Computed values

formula; symmetry; system; theory; remark; result
hexagonal La2O3; -; complex of a Hf atom occupying a La lattice site and an Y atom occupying a La lattice site, charge 0, spin 1/2, about C1 symmetry, nucleus: O with 1 Y at 2.22 Å and 3 La at 2.34 to 2.38 Å, 4.45 Å from the atom with the most spin, mean of 2 alike; DD-PBE0 on HSE06 geometries; -; "¹⁷O A_iso -3.05 MHz; ¹⁷O anisotropic hfi parameter (A∥ − a)/2 -3.80 MHz; CQ(¹⁷O) 0.69 MHz; net spin within the atom's Voronoi cell 0.065 electrons"
monoclinic HfO2; -; Os atom occupying a Hf lattice site, charge +1, spin 3/2, about C1 symmetry, nucleus: Hf with 7 O at 2.03 to 2.33 Å, 3.37 Å from the atom with the most spin; HSE06; -; "net spin within the atom's Voronoi cell 0.006 electrons; integrated s spin density inside the atomic PAW sphere 0.001 electrons; spin-up minus spin-down p occupation in the atom's PAW sphere 0.001 electrons; d contribution to the site's PAW-sphere spin magnetisation 0.004 electrons"
wurtzite BeO; P63mc; vacancy-assisted diffusion of substitutional Cl on O sites, path: the lowest for long-range travel within one plane, charge +1; r2SCAN; "a rival form or path lies close; not checked against measurements"; "volume of migration, defined as +∂Em/∂p 4.7 Å³; ∂Em/∂ε_biax in the (001) plane, tensile strain positive -128 meV/%; lowest (signed) strain coefficient of the migration energy among orientations, under uniaxial tension along [100] -101 meV/%; highest change in migration barrier per unit tensile strain over all orientations, uniaxial stress along [100] 17 meV/%"
N on Si's site near the interface of pseudomorphic Si0.75Ge0.25 on Si(001); -; 3.1 Å into the Si0.75Ge0.25 from interface 1, at a site bonded to 4 Si; TASK; "one site in one model; the same calculation in HSE06 missed its lab check"; disproportionation energy U_eff for 2 D^q → D^(q+1) + D^(q−1), q = 0 0.67 eV
GaAs(110), with one OH on each top Ga and one H on each top As; -; etch step *Ga + *AsH + HF(g) + H2O(g) → *Ga-F + *AsH-H + H2O(g) (HF splitting its H-F bond over Ga and AsH, with H2O as the proton's relay), 1.35 nm² cell; r2SCAN+rVV10; "not checked against measurements; the surface is metastable, as it has a lower form"; "total adsorption energy of both molecules before reaction, negative if bound -1.42 eV; reaction energy from the separated reactants to the separated products -0.24 eV"
bare tetragonal SrTiO3(001), TiO2-ended; -; ordered monolayer of the amine C6H7N (R-NH2 → RNH2*, R = phenyl), 2.2 molecules per nm², 2 per cell; rev-vdW-DF2; -; "average number of bonds formed with the substrate 1 per molecule; average length of the bonds between the molecule's nitrogen and surface titanium 2.33 Å"
amorphous multicomponent oxide with In, Ga and Zn cations in a mole ratio of 1:2:1; -; "Zn atom (neighbours O at 2.05, 2.05, 2.06 and 2.37 Å; H at 1.68 Å; nearest metal Ga at 2.92 Å; 1.68 Å from the defect) at an O vacancy holding one H (charge 0; as H on metal; the missing O was bonded to 1 In, 1 Ga and 1 Zn; nearest metals Ga at 1.8 Å, Zn at 2.2 Å, In at 2.5 Å, Zn at 3.2 Å and Ga at 3.2 Å)"; r2SCAN; "not checked against measurements; a learned potential made the glass; the isotropic part lacks core polarization; this form is never the stable one in HSE06"; "isotropic value of the ⁶⁷Zn hyperfine A tensor 45.3 MHz; ⁶⁷Zn hyperfine coupling Axx (smallest-magnitude principal value) 43.6 MHz; zinc-67 principal hyperfine parameter A of intermediate magnitude 43.7 MHz; zinc-67 principal hyperfine parameter A of largest magnitude 48.5 MHz"
amorphous GaZnO_x (Ga/Zn = 1/1); -; "O atom (of a hydroxyl; neighbours Ga at 1.89 Å (which has 4 O), Zn at 2.01 Å (4 O), Zn at 2.25 Å (4 O); H at 1.011 Å; 1.01 Å from the defect) at interstitial H (charge +1; as a hydroxyl; nearest metals Ga at 2.3 Å, Zn at 2.4 Å, Zn at 2.5 Å, Ga at 2.7 Å and Ga at 2.8 Å), broadened by 1 eV, energy scale aligned to the experimental peak of ZnO"; r2SCAN with half a core hole; "such values missed their lab check; a learned potential made the glass"; "O K-edge XANES onset energy at σ = 0.25 Mb 534.10 eV; O K-edge XAS centroid (528–548 eV) 540.33 eV; position of the only O K-edge absorption peak 540.9 eV"
interstitial O near the HfO2/GaN(0001) interface; -; 3.5 Å from interface 1 into the amorphous HfO2, Ga-polar (0001) GaN/HfO2, 3 Hf + 1 O neighbours in charge state 0, 4 Hf in charge state -2; r2SCAN; "one site in one model; one charge is only metastable; includes a wider rearrangement of the stack; not converged with the cell's size; the same calculation in HSE06 missed its lab check"; Et − Ev (-1/-2), GaN -0.14 eV
3C-SiC:V (F-43m, [V] = 1.5×10²¹ cm⁻³, 3.12% of C sites); -; neutral dopants in a periodic supercell, lattice constants fixed at the undoped r2SCAN values, 3m site symmetry, without SOC; HSE06 on r2SCAN geometries; "not checked against measurements; one dopant per cell can't show mixed charge states"; host-band free-carrier count per dopant 0.00
monoclinic ZrO2; -; complex of a N atom occupying an O lattice site and a Sr atom occupying a Zr lattice site, charge +3, on the O site with 3 Zr at 2.05 to 2.16 Å, atom: O with 1 N at 1.27 Å, 2 Zr at 2.27 to 2.60 Å and 1 Sr at 2.41 Å, 1.3 Å from the defect; r2SCAN ΔSCF; "such values missed their lab check; less sure, as charge may have moved towards the hole"; "O 1s BE shift referenced to the same crystallographic site in the pristine host 4.53 eV; O 1s XPS chemical shift vs. the mean of all oxygen sites in the defect-free crystal 4.31 eV; core-hole screening component of the oxygen 1s XPS chemical shift vs. the same crystallographic site in the defect-free crystal 0.03 eV"
the transition state in the aqueous cleavage of the Si-N bond of Si(CH3)3-NHSiH3 (a cluster model of SiCN) by HF with HCl; -; "3 further explicit waters, etchant at 1 mol/L, its parts already together, direct path with no adduct; at this point: Si-F forms, Si-N breaks and 2 H transfers"; ωB97M-V/SMD//B3LYP-D4; -; "WBI(Si–N_leaving) 0.46; q_IAO(central Si) 1.49 e; IAO atomic charge on the departing N atom -0.94 e; WBI of the forming Si–F bond 0.22"